Calculated properties

compound & symmetry & case & method & remark & result \\
\hline
Mg3Cd5Hf4O16 (magnesium cadmium hafnium oxide) & C2 & - & r2SCAN+rVV10 & - & energy of formation -2.7 eV per atom \\
calcium arsenate (100) & C2/c & - & r²SCAN & - & surface energy 0.7 J/m² \\
PdSi9 & R-3m & no spin & r²SCAN & - & energy of formation -0.1 eV per atom \\
CH3NH3TlGe2Cl5F & P1 & - & r2SCAN+rVV10 & - & calculated band gap 3.2 eV \\
La2N3H3 & Pnma & - & r²SCAN & - & energy of formation -1.0 eV per atom \\
Sc6Ta2C7 (scandium tantalum carbide) & P4332 & - & r²SCAN & - & shear modulus 122 GPa; Young's modulus 289 GPa \\
Ti2FeCo3GaGe & P4/nmm & point defect V_Fe⁰ & r²SCAN & - & change of the net moment by a vacancy 1.9 μB \\
Zr6In4C3H2 & R3m & - & r²SCAN & - & energy of formation -0.7 eV per atom \\
K24Mg3AlI32 (potassium magnesium aluminum iodide) & Fm-3m & - & HSE & - & calculated band gap with spin-orbit coupling 1.42 eV \\
CaCu3Co4O12 & Im-3 & - & r²SCAN & - & mass that the first step gives off as O2 2.8 % \\
Li2Mg5Ga4Te12 (lithium magnesium gallium telluride) & P1 & - & r²SCAN & - & shear modulus 12 GPa; Young's modulus 29 GPa \\
Tb-Cu-Ag compound TbCu4Ag & F-43m & - & r²SCAN & - & bulk modulus 121 GPa \\
La4GaN5 & Cmc21 & - & HSE & - & calculated least direct gap 2.00 eV; calculated band gap with spin-orbit coupling 1.99 eV \\
Nb4V2Re2H (niobium vanadium rhenium hydride) & Imm2 & ISPIN = 1 & r²SCAN & - & energy of formation -0.2 eV per atom \\
Al2CS (100) & Pna21 & - & r²SCAN & - & surface energy 1.5 J/m² \\
Ge11Si5O32 & Cmmm & - & HSE & - & calculated least direct gap 4.64 eV \\
Y2Zr5O13 (yttrium zirconium oxide) & R3 & - & r²SCAN & - & density 5.77 g/cm³; energy above competing phases 22 meV/atom; cohesive energy 7.46 eV/atom \\
Ni-Pt-Ga compound Ni2PtGa3 & P6/mmm & (0001) surface, ISPIN = 1 & r²SCAN & - & surface energy 1.4 J/m² \\
PdTeS & P3m1 & - & r2SCAN+rVV10 & - & volume 20 Å³ per atom \\
B4As3P & Pmn21 & - & r²SCAN & - & bulk modulus 148 GPa \\
La2Pd2Se (lanthanum palladium selenide) & P-3m1 & - & r²SCAN & - & energy of formation -1.2 eV per atom \\
Ti-Al-Sn compound Ti5AlSn3 & P63/mcm & - & r²SCAN & - & bulk modulus 112 GPa \\
Ni-Ir-In compound NiIrIn3 & P21/m & (201) surface & r²SCAN & on (201), S next to In and Ir, H to Ni & energy of H2S's fragments side by side in r2SCAN -1.30 eV \\
MnCo3Si6 (manganese cobalt silicide) & Immm & - & r²SCAN & - & net moment 0.0 μB per atom \\